## tetragonal CuZr$_{4}$ [I4/mmm, #139]
DFT (LDA) results
average DOS within approximately ±0.2 eV of the Fermi level: 0.889 states/eV per atom

## WPt5 [P-62m]
r2SCAN+SOC results
average DOS within approximately ±0.2 eV of the Fermi level: 0.997 states/eV per atom

## rhombohedral TiW$_{4}$Ta$_{2}$ [R$\bar{3}$m, #166]
DFT (r2SCAN) results
basal-plane resistivity due to electron-phonon scattering at 300 K: 14.45 micro-ohm cm
phonon contribution to the c-axis resistivity at 300 K: 14.36 micro-ohm cm
electron-phonon interaction constant lambda: 0.538
electron MFP at 300 K: 5.642 nm

## tetragonal CdAlIr$_{4}$Sr$_{4}$Si$_{2}$ [I4mm, #107]
DFT-PBEsol results
cell volume per atom: 23.3 Å³ per atom

## Ta3Au2 [I4/mmm]
DFT-PBEsol results
c$_{33}$: 313.0 GPa
c$_{44}$: 95.06 GPa
Hill-averaged Poisson ratio: 0.339
isotropic aggregate V$_{P}$: 4.210 km s⁻¹
polycrystalline transverse sound velocity: 2.076 km s⁻¹
Debye characteristic temperature from elastic data: 268.7 K

## trigonal PtMoTe$_{4}$ [P$\bar{3}$m1, #164]
r2SCAN+rVV10 results
frequency of the lowest Γ-point optical mode (negative values denote imaginary frequencies): 30.73 1/cm

## orthorhombic Al$_{5}$Ga$_{3}$ [Cmmm, #65]
TM results
remark: doubtful: the cell isn't fully relaxed
average DOS within approximately ±0.2 eV of the Fermi level: 0.394 states/eV per atom

## bismite (bismuth(III) oxide), +0.8% biaxial strain in the (001) plane
DFT (r2SCAN) results
frequency of the lowest Γ-point optical mode (negative values denote imaginary frequencies): 36.44 1/cm
orientationally averaged electronic relative permittivity ε$_{r}$,∞: 5.846
n$_{avg}$ (long-wavelength limit, mean over directions): 2.418
experiment: unstrained Bi2O3 (P21/c): refractive index = 2.45 (at 589 nm)

## Hf1 Nb1 O4 [#119], at 4 GPa
WC results
average DOS within approximately ±0.2 eV of the Fermi level: 0.796 states/eV per atom

## InBiS2 [C2/m], at 2 GPa
DFT-PBEsol results
average DOS within approximately ±0.4 eV of the Fermi level: 0.134 states/eV per atom
maximum zone-centre vibrational frequency of the computational cell: 336.3 1/cm

## rhombohedral CdYNS [R$\bar{3}$m, #166]
r2SCAN+D3(BJ) results
formation enthalpy: -0.97 eV per atom

## trigonal Zn$_{2}$Cd$_{3}$MgS$_{6}$ [P3m1, #156]
PET-MAD-S 1.6 (machine-learned potential) results
bulk modulus B$_{0}$: 63 GPa